Calculated properties

When p-type conduction in cubic BaSrMgTeO6 [F-43m] is calculated with HSE06+SOC, the absolute Seebeck coefficient S(T = 300 K) at doping level N = 1e+18 cm⁻³ is 727 μV/K, the absolute Seebeck coefficient S(T = 300 K) at doping level N = 1e+19 cm⁻³ is 529 μV/K, the absolute Seebeck coefficient S(T = 300 K) at doping level N = 1e+20 cm⁻³ is 333 μV/K and the absolute Seebeck coefficient S(T = 300 K) at doping level N = 1e+21 cm⁻³ is 151 μV/K.

When electrons in Cs2PaF7 [C2/c] is calculated with r2SCAN+SOC (remark: The electrons are so heavy that they may hop rather than move in bands, which the calculation assumes), the absolute Seebeck coefficient S(T = 300 K) at doping level N = 1e+18 cm⁻³ is -811 μV/K, the absolute Seebeck coefficient S(T = 300 K) at doping level N = 1e+19 cm⁻³ is -613 μV/K, the absolute Seebeck coefficient S(T = 300 K) at doping level N = 1e+20 cm⁻³ is -414 μV/K and the absolute Seebeck coefficient S(T = 300 K) at doping level N = 1e+21 cm⁻³ is -211 μV/K.

We ran r2SCAN+SOC on p-type conduction in orthorhombic ErWC2 [Pnma] (remark: The undoped crystal's own electrons and holes change the coefficient by 10 μV/K or more up to 10²¹ per cm³ at 300 K, up to 10²¹ at 600 K and up to 10²¹ at 900 K, and the second set's often at heavier doping and lower temperature too. Those values, of which some even have their sign reversed, hang on the overlap, and on giving electrons and holes the same relaxation time. r2SCAN can close a real gap) and found that its absolute Seebeck coefficient S(T = 300 K) at doping level N = 1e+18 cm⁻³ is -2 μV/K, its absolute Seebeck coefficient S(T = 300 K) at doping level N = 1e+19 cm⁻³ is -2 μV/K, its absolute Seebeck coefficient S(T = 300 K) at doping level N = 1e+20 cm⁻³ is -2 μV/K and its absolute Seebeck coefficient S(T = 300 K) at doping level N = 1e+21 cm⁻³ is -3 μV/K.

We ran r2SCAN+SOC on conduction electrons in monoclinic Na2SrMg(PO4)2 [C2/c] and found that its absolute Seebeck coefficient S(T = 300 K) at doping level N = 1e+18 cm⁻³ is -397 μV/K, its absolute Seebeck coefficient S(T = 300 K) at doping level N = 1e+19 cm⁻³ is -207 μV/K and its absolute Seebeck coefficient S(T = 300 K) at doping level N = 1e+20 cm⁻³ is -65 μV/K.

When p-type conduction in orthorhombic K(NH3)2NH2 [C2221] is calculated with r2SCAN+SOC (remark: The holes are so heavy that they may hop rather than move in bands, which the calculation assumes), the absolute Seebeck coefficient S(T = 300 K) at doping level N = 1e+18 cm⁻³ is 757 μV/K, the absolute Seebeck coefficient S(T = 300 K) at doping level N = 1e+19 cm⁻³ is 558 μV/K, the absolute Seebeck coefficient S(T = 300 K) at doping level N = 1e+20 cm⁻³ is 360 μV/K and the absolute Seebeck coefficient S(T = 300 K) at doping level N = 1e+21 cm⁻³ is 163 μV/K.

When conduction electrons in rhombohedral Ca2AsI [R-3m] is calculated with r2SCAN+SOC, the absolute Seebeck coefficient S(T = 300 K) at doping level N = 1e+18 cm⁻³ is -507 μV/K, the absolute Seebeck coefficient S(T = 300 K) at doping level N = 1e+19 cm⁻³ is -311 μV/K, the absolute Seebeck coefficient S(T = 300 K) at doping level N = 1e+20 cm⁻³ is -133 μV/K and the absolute Seebeck coefficient S(T = 300 K) at doping level N = 1e+21 cm⁻³ is -35 μV/K.

When p-type conduction in orthorhombic MgCrO4 [Cmcm] is calculated with r2SCAN+SOC, the absolute Seebeck coefficient S(T = 300 K) at doping level N = 1e+18 cm⁻³ is 632 μV/K, the absolute Seebeck coefficient S(T = 300 K) at doping level N = 1e+19 cm⁻³ is 434 μV/K, the absolute Seebeck coefficient S(T = 300 K) at doping level N = 1e+20 cm⁻³ is 243 μV/K and the absolute Seebeck coefficient S(T = 300 K) at doping level N = 1e+21 cm⁻³ is 102 μV/K.

When electrons in SrMgGe [Pnma] is calculated with r2SCAN+SOC (remark: The undoped crystal's own electrons and holes change the coefficient by 10 μV/K or more up to 10¹⁹ per cm³ at 600 K and up to 10²⁰ at 900 K, and the second set's often at heavier doping and lower temperature too. Those values hang on the gap, and on giving electrons and holes the same relaxation time. r2SCAN usually makes a gap too narrow. HSE06 gives these bands a gap of 0.35 eV), the absolute Seebeck coefficient S(T = 300 K) at doping level N = 1e+18 cm⁻³ is -407 μV/K, the absolute Seebeck coefficient S(T = 300 K) at doping level N = 1e+19 cm⁻³ is -221 μV/K, the absolute Seebeck coefficient S(T = 300 K) at doping level N = 1e+20 cm⁻³ is -118 μV/K and the absolute Seebeck coefficient S(T = 300 K) at doping level N = 1e+21 cm⁻³ is -64 μV/K.